Compound & Space group & Functional & Remark & Mean electron effective mass [electron masses] \\
\hline
Br2S2Ti & C2/m, monoclinic & rVV10 & doubtful & 1.89 \\
Na2Bi2O2SSe & P4mm & HSE06+D3(BJ) & - & 0.26 \\
ordered Ge0.2Si0.8C & Imm2, orthorhombic & GGA-PBEsol & doubtful & 0.29 \\
S2TeZn3 & P3m1, trigonal & r²SCAN-L & - & 0.16 \\
calcium zinc oxide (CaZnO2) & R-3m, rhombohedral & GGA-PBEsol & - & 0.53 \\
Na2O4PTl & I-42m, tetragonal & GGA-PBEsol & - & 0.66 \\
HgPbSSe & P3m1, trigonal & LDA & - & 0.17 \\
O8PbSi2Sn & C2/m, monoclinic & v2-sregTM & - & 0.25 \\